Simulation summary

When ZrVMo14 (space group Cmmm) is calculated with r²SCAN, the real part of the dielectric constant at a wavelength of 633 nm is -1.8 and the imaginary permittivity ε″ at 633 nm is 31.
When PtSc2Si2 (space group Immm) is calculated with r²SCAN, the real part of the dielectric constant at a wavelength of 633 nm is -0.37 and the imaginary permittivity ε″ at 633 nm is 14.
We ran r²SCAN on Al2La2Pd3Pt (space group P3m1) and found that its real part of the dielectric constant at a wavelength of 633 nm is -3.1 and its imaginary permittivity ε″ at 633 nm is 9.5.
When HoRhZn (space group Pnma) is calculated with r²SCAN, the real part of the dielectric constant at a wavelength of 633 nm is -1.8 and the imaginary permittivity ε″ at 633 nm is 23.
We ran r²SCAN on CuSi2Sr (space group Pnma) and found that its real part of the dielectric constant at a wavelength of 633 nm is 6.7 and its imaginary permittivity ε″ at 633 nm is 14.
We ran r²SCAN on NNa3 (space group Pnma) and found that its real part of the dielectric constant at a wavelength of 633 nm is 5.9 and its imaginary permittivity ε″ at 633 nm is 5.4.
When Al12PdSc3 (space group P4/mmm) is calculated with r²SCAN, the real part of the dielectric constant at a wavelength of 633 nm is -3.9 and the imaginary permittivity ε″ at 633 nm is 33.
When CaIn2Mg2Zn2 (space group R-3m) is calculated with r²SCAN, the real part of the dielectric constant at a wavelength of 633 nm is -4.4 and the imaginary permittivity ε″ at 633 nm is 27.
We ran r²SCAN on BNi3YZn (space group P6/mmm) and found that its real part of the dielectric constant at a wavelength of 633 nm is -8.0 and its imaginary permittivity ε″ at 633 nm is 15.
When Ca2Ge4Ir3Zn (space group P-4m2) is calculated with r²SCAN, the real part of the dielectric constant at a wavelength of 633 nm is -10 and the imaginary permittivity ε″ at 633 nm is 9.5.
When Ba3In7Mg2 (space group R-3m) is calculated with r²SCAN, the real part of the dielectric constant at a wavelength of 633 nm is -10 and the imaginary permittivity ε″ at 633 nm is 20.
When Mn2RhSi (space group I-4m2) is calculated with r²SCAN, the real part of the dielectric constant at a wavelength of 633 nm is 8.4 and the imaginary permittivity ε″ at 633 nm is 26.
When Ba2PtIn2 (space group C2/m) is calculated with r²SCAN, the real part of the dielectric constant at a wavelength of 633 nm is -1.8 and the imaginary permittivity ε″ at 633 nm is 13.
We ran r²SCAN on BiPd2Te (space group Pbcm) and found that its real part of the dielectric constant at a wavelength of 633 nm is -14 and its imaginary permittivity ε″ at 633 nm is 14.
When Co5LiS8 (space group F-43m) is calculated with r²SCAN, the real part of the dielectric constant at a wavelength of 633 nm is 8.3 and the imaginary permittivity ε″ at 633 nm is 10.
We ran r²SCAN on Ni2TaZr (space group Amm2) and found that its real part of the dielectric constant at a wavelength of 633 nm is 3.5 and its imaginary permittivity ε″ at 633 nm is 21.
When L12 Fe3Ga is calculated with r²SCAN, the real part of the dielectric constant at a wavelength of 633 nm is -18 and the imaginary permittivity ε″ at 633 nm is 28.
When Co4Si2Zr (space group P42/mnm) is calculated with r²SCAN, the real part of the dielectric constant at a wavelength of 633 nm is -2.7 and the imaginary permittivity ε″ at 633 nm is 25.
When Pd9BiSb2 (space group P4/mmm) is calculated with r²SCAN, the real part of the dielectric constant at a wavelength of 633 nm is -8.4 and the imaginary permittivity ε″ at 633 nm is 34.
When Ca7In10 (space group R-3m) is calculated with r²SCAN, the real part of the dielectric constant at a wavelength of 633 nm is -5.8 and the imaginary permittivity ε″ at 633 nm is 22.
We ran r²SCAN on Ge2Ni9Sc (space group P4/mmm) and found that its real part of the dielectric constant at a wavelength of 633 nm is -12 and its imaginary permittivity ε″ at 633 nm is 27.
When Cu3S4Si (space group I-42m) is calculated with r²SCAN, the real part of the dielectric constant at a wavelength of 633 nm is 3.9 and the imaginary permittivity ε″ at 633 nm is 0.47.
We ran r²SCAN on Bi3Hf5Zn (space group P63/mcm) and found that its real part of the dielectric constant at a wavelength of 633 nm is -0.78 and its imaginary permittivity ε″ at 633 nm is 23.
We ran r²SCAN on Al5Cu7Zr (space group Imm2) and found that its real part of the dielectric constant at a wavelength of 633 nm is -3.4 and its imaginary permittivity ε″ at 633 nm is 21.
We ran r²SCAN on Al12GaY4 (space group Im-3m) and found that its real part of the dielectric constant at a wavelength of 633 nm is -16 and its imaginary permittivity ε″ at 633 nm is 34.
When Cu2GePd (space group I-4m2) is calculated with r²SCAN, the real part of the dielectric constant at a wavelength of 633 nm is -6.5 and the imaginary permittivity ε″ at 633 nm is 15.
We ran r²SCAN on Mg8Pd2Sn3 (space group Cmmm) and found that its real part of the dielectric constant at a wavelength of 633 nm is -14 and its imaginary permittivity ε″ at 633 nm is 24.
When B2Pd3Rh (space group C2/m) is calculated with r²SCAN, the real part of the dielectric constant at a wavelength of 633 nm is -0.64 and the imaginary permittivity ε″ at 633 nm is 18.
When HfSiW (space group Pnma) is calculated with r²SCAN, the real part of the dielectric constant at a wavelength of 633 nm is 5.9 and the imaginary permittivity ε″ at 633 nm is 21.
When CrNbRuZn (space group F-43m) is calculated with r²SCAN, the real part of the dielectric constant at a wavelength of 633 nm is 7.2 and the imaginary permittivity ε″ at 633 nm is 30.
We ran r²SCAN on Al2Ge3La2 (space group C2/m) and found that its real part of the dielectric constant at a wavelength of 633 nm is 10 and its imaginary permittivity ε″ at 633 nm is 17.
When AgCa2Zn6 (space group Fm-3m) is calculated with r²SCAN, the real part of the dielectric constant at a wavelength of 633 nm is -20 and the imaginary permittivity ε″ at 633 nm is 10.